Calculated properties

With evGW@r2SCAN, we obtain for LiMgBN$_{2}$ (I-4m2, No. 119) a calculated band gap of 5.14 eV. With r2SCAN0, we obtain for ordered CaS$_{0.5}$Se$_{0.5}$ (P4/mmm, No. 123) (biaxial ε$_{∥}$ = +1.5%, (001) plane) a calculated band gap of 4.25 eV. Calculations on Nb$_{3}$Co$_{2}$Cu (P-3m1, No. 164) (+2% [11-20] uniaxial strain) with HISS yield a density of states within about 0.2 eV of the Fermi level of 0.496 states/eV per atom, an energy relative to the unstrained cell of 4.749 meV/atom and a uniaxial stress, positive in tension of 5.341 GPa. With r2SCAN, we obtain for KZrF$_{5}$ (Immm, No. 71) (remark: doubtful) an electron effective mass of 2.82 electron masses. Calculations on PtSeTe (P-3m1, No. 164) (-2.25% [1-100] uniaxial strain) with r2SCAN+D3(BJ) yield a volume of 22.4 Å³ per atom. With PBEsol+D3(BJ), we obtain for KCdP (P-6m2, No. 187) a calculated band gap of 0.33 eV. With PBEsol, we obtain for Y$_{3}$NbRu$_{4}$ (P4/mmm, No. 123) a volume of 18.0 Å³ per atom. Calculations on HfNbMo$_{2}$ (Pm, No. 6) with LDA yield a calculated band gap of 0.00 eV. Calculations on ZrNbAl$_{4}$ (F-43m, No. 216) (biaxial ε$_{∥}$ = +0.5%, (001) plane) with HSE06 yield a calculated band gap of 0.00 eV. Calculations on Ta2V3 (Fmmm) (at 12 GPa) with PBEsol+DMFT yield a largest lasting moment of a d shell in the paramagnet of 0.272 μB, a largest instantaneous moment of a d shell of 1.881 μB and a mass enhancement of the quasiparticles of 1.208. With PBEsol, we obtain for D022 VAl$_{3}$ (+1.6% [100] uniaxial strain) a lowest optical phonon at the zone centre (negative if imaginary) of 219.6 cm⁻¹. With r2SCAN, we obtain for Tl$_{3}$In$_{2}$Cl$_{2}$Br$_{3}$ (Cm, No. 8) a lowest optical phonon at the zone centre (negative if imaginary) of 25.00 cm⁻¹. With PET-MAD-S 1.6+D3(BJ) (machine-learned potential), we obtain for FrAgHgS$_{2}$ (I-4m2, No. 119) a lowest optical phonon at the zone centre (negative if imaginary) of 39.61 cm⁻¹. With AM05, we obtain for CdY$_{2}$SiO$_{6}$ (R-3, No. 148) (in the unit cell of CdLa$_{2}$SiO$_{6}$) a calculated band gap of 3.06 eV. With r2SCAN, we obtain for YGa (Cmcm, No. 63) (remark: without LO-TO splitting) a highest zone-center phonon of 202 cm⁻¹. Calculations on double perovskite Sr$_{2}$AlTaO$_{6}$ (Fm-3m, No. 225) with vdW-DF2 yield a formation energy of -3.47 eV per atom. Calculations on Ru2Si (Fm-3m) with HSE06 yield a density of states within about 0.2 eV of the Fermi level of 0.815 states/eV per atom and a mean Fermi velocity of 6.051 10⁵ m/s. With PBEsol, we obtain for Sc2InGaN4 (R3m) (+1.6% uniaxial strain along [0001]) a lattice constant a of 3.153 Å, a lattice constant c of 31.11 Å, a density of 6.147 g/cm³, a mean distance to the nearest neighbour of 2.215 Å, a shortest distance from N to its first shell of neighbours of 2.172 Å and a longest distance from N to its first shell of neighbours of 2.313 Å. Calculations on CaLaNS (R3m) with mBJ yield a calculated smallest direct gap of 2.673 eV. With PBEsol, we obtain for A15 Nb$_{3}$Rh a phonon-limited resistivity at 300 K of 50.2 μΩ cm. With DD-PBE0, we obtain for AlNbO$_{4}$ (Cmmm, No. 65) (+1.5% [100] uniaxial strain) a calculated band gap of 3.24 eV. Calculations on Na2SrO2 (P-3m1) with mBEEF yield a formation energy of -2.03 eV per atom. With PBEsol, we obtain for Ag$_{2}$AlGaS$_{4}$ (I-4, No. 82) (remark: without LO-TO splitting) a highest zone-center phonon of 425 cm⁻¹. With B3PW91, we obtain for beta-Ga$_{2}$O$_{3}$ (C2/m, No. 12) (biaxial ε$_{∥}$ = +2%, (001) plane) a calculated smallest direct gap of 4.099 eV. In experiments on unstrained Ga2O3 (β, monoclinic, C2/m), the smallest direct gap is 4.76 eV. Calculations on HfNbC$_{2}$ (R-3m, No. 166) (biaxial ε$_{∥}$ = +3%, (11-20) plane) with LDA yield a calculated band gap of 0.00 eV. With rVV10, we obtain for stibnite Sb2S3 (Pnma) a formation energy of -0.40 eV per atom. In experiments on it, the formation enthalpy is -36 kcal/mol (298 K). With HISS, we obtain for Au$_{2}$P$_{2}$Se$_{3}$S (P1, No. 1) (remark: doubtful) a calculated band gap of 0.43 eV. Calculations on CaSnTeO$_{6}$ (P312, No. 149) with PBEsol (remark: without LO-TO splitting) yield a highest zone-center phonon of 661 cm⁻¹. With PET-OMAD-S (machine-learned potential), we obtain for ordered Ta$_{0.5}$Nb$_{0.5}$Pt (C2/m, No. 12) a shear modulus (Hill average) of 103.8 GPa, a Young's modulus (Hill average) of 272.2 GPa, a highest zone-centre vibration of the computed cell of 231.2 cm⁻¹, an energy of mixing from NbPt and TaPt in the Pmma structure of -2.825 meV/atom, a Poisson's ratio (Hill average) of 0.311 and a longitudinal speed of sound in a polycrystal of 4.672 km/s. With r2SCAN, we obtain for CdGe$_{3}$C$_{2}$ (P3m1, No. 156) (pressure: 5 GPa) a lowest optical phonon at the zone centre (negative if imaginary) of 63.49 cm⁻¹. With r2SCAN, we obtain for BaGeAs$_{2}$O$_{8}$ (C2/m, No. 12) (-3% equibiaxial strain in (001), other strain components zero) a shortest distance from Ge to its first shell of neighbours of 1.835 Å and a longest distance from Ge to its first shell of neighbours of 1.876 Å. Calculations on CdIn$_{2}$S$_{4}$ (I-42m, No. 121) with HSE06 yield a calculated band gap of 2.40 eV. Experimentally, CdIn2S4 (spinel, Fd-3m) has a band gap of 2.3 eV.